cubic Mg1 Sn1 Sr2 (Fm-3m, no. 225), (110) slab, 11.3 Å thick; TM (remark: doubtful: it includes the strain energy of another functional's geometry); surface energy per unit area: 0.63 J/m2
rhombohedral Au3 Ba2 (R-3m, no. 166), (11-20) slab, 11.9 Å thick; PET-OMAD-S (machine-learned potential); surface energy per unit area: 0.58 J/m2
HfNbAg (P4/nmm), (001) surface, 9.6 Å film; HSEsol+SOC (remark: doubtful: it includes the strain energy of another functional's geometry); surface energy per unit area: 3.52 J/m2
monoclinic Cs1 F6 La1 Rb2 (C2/m, no. 12), (010) slab, 14.0 Å thick; r2SCAN+SOC (remark: doubtful: it includes the strain energy of another functional's geometry); surface energy per unit area: 0.18 J/m2
orthorhombic Ag2 Si1 Te3 (Cmc2_1, no. 36), (010) slab, 3.8 Å thick; HSE12s (remark: doubtful: it includes the strain energy of another functional's geometry); surface energy per unit area: 0.18 J/m2
tetragonal Co1 Ge2 Ru1 Y1 (I-4m2, no. 119), (100) slab, 6.1 Å thick; MACE-MPA-0 (machine-learned potential); surface energy per unit area: 1.66 J/m2
trigonal Ag1 In1 Se2 (P3m1, no. 156), (11-20) slab, 6.4 Å thick; DFT (PBEsol); surface energy per unit area: 0.23 J/m2
monoclinic P3 Tc2 (C2/m, no. 12), (100) slab, 15.3 Å thick; r2SCAN+SOC (remark: doubtful: it includes the strain energy of another functional's geometry); surface energy per unit area: 1.30 J/m2